Calculated properties

At the r2SCAN level, a Zn atom (bonded to 4 O; 3.08 Å from the defect) at interstitial H (charge -1; as H on metal; nearest metals Zn at 1.8 Å, In at 1.9 Å, Zn at 3.0 Å, Zn at 3.1 Å and In at 3.2 Å) in a-In–Ga–Zn–O with cation ratio In:Ga:Zn = 4:2:3 (remark: such values missed their lab check; a learned potential made the glass; usually not the lowest form at this charge) shows a quadrupole coupling C_Q of ⁶⁷Zn of -13.5 MHz and a field-gradient asymmetry η of 0.32.

At the HSE06 on r²SCAN geometries level, a Zn atom (bonded to 4 O at 1.89 to 2.08 Å) (the lower in coupling of 2 such) in amorphous ternary oxide containing indium and zinc in a mole ratio of 1 to 1 (no defects, quench #2) (remark: such values missed their lab check; a learned potential made the glass) shows a quadrupole coupling C_Q of ⁶⁷Zn of -25.8 MHz.

According to r²SCAN with semicore states, a Zn atom (bonded to 4 O at 1.93 to 2.17 Å) in low-density amorphous structure of InGaZnO4 at 4.75 grams per cubic centimetre (no defects, quench #1) (remark: such values missed their lab check; a learned potential made the glass) has a quadrupole coupling C_Q of ⁶⁷Zn of 50.3 MHz.

According to HSE06 on r²SCAN geometries, a Zn atom (bonded to 4 O at 1.92 to 2.03 Å) in a-In–Ga–Zn–O with cation ratio In:Ga:Zn = 1:1:4 (no defects, quench #2) (remark: such values missed their lab check; a learned potential made the glass) has a quadrupole coupling C_Q of ⁶⁷Zn of -21.3 MHz.

According to r2SCAN, a Zn atom (bonded to 4 O; 3.70 Å from the defect) at interstitial H (charge -1; as a hydroxyl; nearest metals Zn at 2.4 Å, Zn at 2.5 Å, Zn at 2.6 Å, Ga at 2.6 Å and Zn at 3.0 Å) in a-In–Ga–Zn–O with cation ratio In:Ga:Zn = 1:3:6 (remark: such values missed their lab check; a learned potential made the glass; metals trap two of the electrons, and in HSE06 such forms are almost never as stable as charge +1; includes a lasting rearrangement of the glass) has a quadrupole coupling C_Q of ⁶⁷Zn of -13.9 MHz and a field-gradient asymmetry η of 0.55.

According to HSE06 on r²SCAN geometries, a Zn atom (bonded to 4 O; 2.50 Å from the defect) at an O vacancy holding two H (charge +2; as one H on metal and a hydroxyl; the missing O was bonded to 3 Ga; nearest metals Ga at 1.6 Å, Ga at 2.0 Å, Ga at 2.3 Å, Zn at 3.1 Å and Ga at 3.2 Å) in amorphous ternary oxide containing gallium and zinc in a mole ratio of 2 to 1 (remark: such values missed their lab check; a learned potential made the glass) has a quadrupole coupling C_Q of ⁶⁷Zn of 33.1 MHz.

At the LAK on r²SCAN geometries level, a Zn atom (bonded to 4 O; 1.91 Å from the defect) at an O vacancy (charge +2; the missing O was bonded to 4 Zn; nearest metals Zn at 1.9 Å, Zn at 2.0 Å, Zn at 2.1 Å, Zn at 2.5 Å and Zn at 2.9 Å) in amorphous ternary oxide containing indium and zinc in a mole ratio of 1 to 5 (remark: such values missed their lab check; a learned potential made the glass) shows a quadrupole coupling C_Q of ⁶⁷Zn of 21.2 MHz.

At the r²SCAN with semicore states level, a Zn atom (bonded to 4 O at 1.92 to 2.25 Å) in amorphous ternary oxide containing gallium and zinc in a mole ratio of 1 to 1 (no defects, quench #2) (remark: such values missed their lab check; a learned potential made the glass) shows a quadrupole coupling C_Q of ⁶⁷Zn of 31.0 MHz.

At the LAK on r²SCAN geometries level, a Zn atom (bonded to 4 O; 3.91 Å from the defect) at an O vacancy holding one H (charge -1; as H on metal; the missing O was bonded to 1 In, 2 Ga and 1 Zn; nearest metals Ga at 1.3 Å, In at 1.7 Å, Zn at 2.7 Å, Ga at 3.1 Å and Zn at 3.3 Å) in a-In–Ga–Zn–O with cation ratio In:Ga:Zn = 2:1:3 (remark: such values missed their lab check; a learned potential made the glass; metals trap two of the electrons, and in HSE06 such forms are almost never as stable as charge +1) shows a quadrupole coupling C_Q of ⁶⁷Zn of 38.9 MHz.

According to LAK on r²SCAN geometries, a Zn atom (bonded to 4 O; 3.63 Å from the defect) at interstitial H (charge -1; as a hydroxyl; nearest metals Ga at 2.5 Å, Zn at 2.8 Å, In at 2.9 Å, Ga at 3.0 Å and Zn at 3.3 Å) in a-In–Ga–Zn–O with cation ratio In:Ga:Zn = 1:1:2 (remark: such values missed their lab check; a learned potential made the glass; metals trap two of the electrons, and in HSE06 such forms are almost never as stable as charge +1; includes a lasting rearrangement of the glass) has a quadrupole coupling C_Q of ⁶⁷Zn of 27.0 MHz.

At the HSE06 on r²SCAN geometries level, a Zn atom (bonded to 4 O at 1.87 to 2.08 Å) in a-In–Ga–Zn–O with cation ratio In:Ga:Zn = 5:1:3 (no defects, quench #2) (remark: such values missed their lab check; a learned potential made the glass) shows a quadrupole coupling C_Q of ⁶⁷Zn of -24.0 MHz.

According to HSE06 on r²SCAN geometries, a Zn atom (bonded to 4 O; 2.22 Å from the defect) at interstitial H (charge -1; as a hydroxyl; nearest metals Zn at 2.2 Å, In at 2.4 Å, Zn at 2.5 Å, In at 2.6 Å and Zn at 2.6 Å) in amorphous ternary oxide containing indium and zinc in a mole ratio of 1 to 3 (remark: such values missed their lab check; a learned potential made the glass; it may ionize in a larger cell; metals trap two of the electrons, and in HSE06 such forms are almost never as stable as charge +1; includes a lasting rearrangement of the glass) has a quadrupole coupling C_Q of ⁶⁷Zn of -14.8 MHz.

According to r2SCAN, a Zn atom (neighbours O at 1.88, 1.89 and 1.90 Å; nearest metal Ga at 2.91 Å; 2.22 Å from the defect) at an O vacancy (charge +2; the missing O was bonded to 2 In and 2 Zn; nearest metals Zn at 2.2 Å, Zn at 2.4 Å, In at 2.5 Å, In at 2.7 Å and Ga at 2.9 Å) in amorphous In-Ga-Zn oxide (In:Ga:Zn = 2:1:1) (remark: such values missed their lab check; a learned potential made the glass; includes a lasting rearrangement of the glass) has a quadrupole coupling C_Q of ⁶⁷Zn of 60.6 MHz and a field-gradient asymmetry η of 0.11.

At the HSE06 on r²SCAN geometries level, a Zn atom (bonded to 4 O; 3.96 Å from the defect) at interstitial H (charge -1; as H on metal; nearest metals Ga at 1.6 Å, Ga at 2.4 Å, Zn at 2.4 Å, Zn at 2.9 Å and In at 3.2 Å) in a-In–Ga–Zn–O with cation ratio In:Ga:Zn = 5:1:6 (remark: such values missed their lab check; a learned potential made the glass; usually not the lowest form at this charge) shows a quadrupole coupling C_Q of ⁶⁷Zn of 13.3 MHz.

At the HSE06 on r²SCAN geometries level, a Zn atom (bonded to 5 O; to 6 O without the defect; 3.80 Å from the defect) at an O vacancy (charge 0; the missing O was bonded to 4 In; nearest metals In at 1.7 Å, In at 1.9 Å, In at 2.4 Å, In at 2.7 Å and In at 3.5 Å) in amorphous In-Ga-Zn oxide (In:Ga:Zn = 4:1:1) (remark: such values missed their lab check; a learned potential made the glass) shows a quadrupole coupling C_Q of ⁶⁷Zn of 14.2 MHz.

According to r2SCAN, a Zn atom (bonded to 4 O at 1.97 to 2.04 Å) (the higher in coupling of 2 such) in amorphous In-Zn oxide (In:Zn = 1:2) (defect-free, quenched sample 2) (remark: such values missed their lab check; a learned potential made the glass) has a quadrupole coupling C_Q of ⁶⁷Zn of 10.1 MHz and a field-gradient asymmetry η of 0.60.